DFT results

| Crystal | Space group | Case | Method | Remark | Result |
|---|---|---|---|---|---|
| reaction AlH(CH₃)₂* → AlH(CH₃)* + CH₃* on Al/Co-terminated CoAl(110) precovered with 3.3 CH₂CHCH₂ per nm² | - | 0.91 nm² cell | RPBE//rev-vdW-DF2 | this method puts whole depositions too far uphill | ΔE_rxn (species adsorbed separately) -0.77 eV |
| hydroxylated monoclinic HfO₂ (1̄11) with terminal and bridging OH densities of 2.3 and 2.3 nm⁻² respectively | - | reaction O-H* + NbF5 → O-NbF4* + HF (first ligand exchange), 1.31 nm² cell | r²SCAN+rVV10 | not checked against measurements | final-state energy with the by-product desorbed, referenced to the isolated reactants -2.28 eV; ΔE_rxn from separated reactants to products still adsorbed on the surface -2.58 eV; desorption energy of the gas-phase product 0.30 eV |
| pristine β-Ga₂O₃(010) | - | etch step *OH + *OH → *O + H2O(g) (H2O forming from OH and a neighbouring OH; once the site has reacted with 2 HF), 1.37 nm² cell | HSE06-D3(BJ)//r²SCAN+rVV10 | the surface is metastable, as it has a lower form | calculated thin-slab E_gap incl. surface states after reaction and desorption of any volatile product 2.99 eV; slab HOMO energy vs. vacuum after reaction, with any gas-phase product removed -7.81 eV; vacuum-aligned lowest unoccupied level of the product slab, free of gaseous products -4.82 eV |
| wurtzite Al0.75Sc0.25N with As on 2.08% of the anion sites | - | stress-free, one quasi-random Al36Sc12N47As cell, lowest unconstrained path found for polarization reversal in 48 formula units | DFT-LDA | not checked against measurements | polarization switching barrier 67.5 meV per formula unit |
| bare Ir(111) | - | C atom (in C6H18HfN3; bonded to 3 H and N; C-N 1.45 Å) of the adsorbed product of the step Hf(NMe2)4 → Hf(NMe2)3* + NMe2*, coverage 0.98 per nm² | RPBE ΔSCF on r²SCAN+rVV10 geometries | not checked against measurements; the product may have lower forms; the hole is probably overscreened in this small cell | core-level C 1s binding-energy shift (relative to C bonded to 3 H and N in gaseous Hf(NMe2)4, a mean over 8 such atoms, after adding the adsorbate-free surface's work function) 0.15 eV |
| OsAl | Pm-3m | free-standing 1.82 nm thick (111) film, 21 atomic layers, both faces Al-terminated, 300 K, current along [1-21] | RPBE on rescaled r²SCAN geometries | not checked against measurements | ballistic conductance per unit width at E − EF = -0.2 eV 20.8 G₀/nm; ballistic conductance per unit width at E − EF = -0.1 eV 19.9 G₀/nm; ballistic conductance per unit width at E − EF = +0.1 eV 18.5 G₀/nm; ballistic conductance per unit width at E − EF = +0.2 eV 16.8 G₀/nm |
| the gas-phase dissociative ionization e⁻ + SbMe2(tBu) → SbMe2 + tBu⁺ + 2 e⁻ | - | - | r²SCAN-D4//ωB97X-D3(BJ) | not checked against measurements | thermodynamic threshold energy at 0 K 8.63 eV |
| orthorhombic antimony selenide | Pnma, orthorhombic | interstitial molybdenum atom (Moᵢ), with the pure elements as reservoirs | r²SCAN+rVV10 with HSE06 band edges | a lower state may be missing; not checked against measurements | defect formation energy with EF halfway between the VBM and CBM 0.79 eV; defect charge state q (EF at midgap) 3 e |
| InSb (space group F-43m) doped with 9.0×10²⁰ cm⁻³ Ge occupying 6.25% of the In sublattice | - | periodic array of neutral dopants, at the undoped r2SCAN+rVV10 lattice | r²SCAN | not checked against measurements; rough, as the carriers share unlike valleys | average linear lattice strain if the cell were allowed to relax -0.103 %; (Δa/a)/N_dopant -1.14 Å³; calculated bandgap variation arising from impurity-induced lattice strain alone 0.019 eV |
| bilayer of GaSe-type GaInTe2 (Te-Ga-In-Te from the bottom) sliding from AbbA BccB to AbbA CaaC stacking | - | sites lettered from the bottom, anions in capitals | DFT-LDA | not checked against measurements | a (constrained to the monolayer lattice constant aML) 4.118 Å; change in the electrostatic potential step (top vacuum minus bottom vacuum) 114.4 mV; half the magnitude of the change in 2D out-of-plane polarization on switching 0.507 pC/m; sliding barrier (out of AbbA BccB stacking) 29.11 meV per unit cell; sliding barrier per area (out of AbbA BccB stacking) 1.982 meV/Å²; sliding barrier (out of AbbA CaaC stacking) 21.67 meV per unit cell |
| Si(100)-(2×1):H with one H per dimer atom | - | etch step H2O2(g) → H2O (near the surface, with no covalent bond to it) + O (on the site's neighbour Si and a further Si), with the surface's Si-Si parted (the first reaction of H2O2 near the C-Si back bond of (*Si)2(*SiH)CH; C in place of the reacting Si atom), 1.18 nm² cell | HSE06-D3(BJ)//r²SCAN+rVV10 | not checked against measurements | ΔE_ads prior to reaction (< 0 when bound) -0.34 eV; product energy minus the sum of the isolated reactant energies -5.47 eV |
| amorphous In-Zn oxide (In:Zn = 1:1) | - | Zn atom (neighbours O at 1.90, 1.94, 2.03 and 2.18 Å; nearest metal In at 2.77 Å; 2.93 Å from the defect) at interstitial H (charge +1; as a hydroxyl; nearest metals Zn at 2.5 Å, Zn at 2.5 Å, Zn at 2.5 Å, In at 2.7 Å and In at 2.8 Å) | HSE06 ΔSCF on r²SCAN geometries | not checked against measurements; a learned potential made the glass; includes a lasting rearrangement of the glass; without the cell's charged background, about 0.2 eV higher per unit of positive charge | Zn 2p XPS binding energy shift vs. the mean over Zn atoms in the defect-free film 0.90 eV |
| the aqueous cleavage of the Si-Si bond of SiH-Si at a corner of a ten-atom cage cut from silicon and capped with H, as on a (111) face (a cluster model of silicon) by acid hydrolysis with H3O⁺ | - | 3 further explicit waters, etchant at 1 mol/L, direct path with no adduct | ωB97M-V/C-PCM//B3LYP-D4 | this method missed its lab check; the change with temperature is unreliable; probably too high, as the hydronium must stay beside the bond | lg(k/s⁻¹) per bond from Eyring theory at 80 °C and c(etchant) = 1 mol/L -18.9; lg(k/s⁻¹) per bond from Eyring theory at 160 °C and c(etchant) = 1 mol/L -14.8 |
| amorphous oxide of In and Zn in the atomic ratio 5:1 | - | O atom (bonded to 3 In and 1 Zn; 3.86 Å from the defect) at an O vacancy (charge +2; the missing O was bonded to 4 In; nearest metals In at 2.3 Å, In at 2.7 Å, In at 2.7 Å, In at 2.8 Å and In at 3.4 Å) | HSE06 on r²SCAN geometries | such values missed their lab check; a learned potential made the glass | ¹⁷O NMR quadrupolar coupling parameter C_Q 2.69 MHz |
| gaseous LaCp2(SH)⁺ | - | doublet, cation of: bis(cyclopentadienyl)(sulfanyl)lanthanum | ωB97X-D3(BJ) | - | q_Hirshfeld(La) 0.79 e; least positive Hirshfeld charge on one cyclopentadienyl ligand -0.01 e; most positive Hirshfeld charge on one cyclopentadienyl ligand 0.15 e; hydrosulphide ligand charge (Hirshfeld) 0.07 e; Hirshfeld spin population ρ_spin(La) 0.02; lowest Hirshfeld spin population on one cyclopentadienyl ligand 0.00 |
| (001) silicon with a nitrided SiO₂ dielectric | - | Si atom (bonded to 1 F at 1.61 Å and 3 Si at 2.33 to 2.37 Å; bonded to the added F; 0.6 Å into the Si from the interface) at a Si dangling bond (backed by three Si, a model of the Pb1 centre) with added F (charge 0; at the interface) in a stack | PBEsol ΔSCF on HSE06 geometries | atoms' shifts narrowly missed their lab check; one small model of the interface; the frozen core made Si's shifts 12% too large in test molecules | ΔBE(Si 2p) vs. the interior mean of defect-free Si 1.03 eV; Si 2p initial-state shift with respect to the average binding energy in the interior of the silicon without the defect 0.55 eV; final-state relaxation part of the Si 2p chemical shift vs. the average line inside defect-free silicon 0.48 eV |